{"compound": "Ge5Pb3Sn2", "space_group": "C2", "method": "GGA-PBEsol", "mean Pb–neighbor distance (4 nearest neighbors) [angstrom]": 2.732}
{"compound": "Ge4Pb2SiSn", "space_group": "Amm2", "method": "GGA-PBE", "mean Pb–neighbor distance (4 nearest neighbors) [angstrom]": 2.753}
{"compound": "HfN8Pb2Si3", "space_group": "Pm", "method": "GGA-PBE", "mean Pb–neighbor distance (4 nearest neighbors) [angstrom]": 2.166, "mean Hf–neighbor distance (4 nearest neighbors) [angstrom]": 2.049}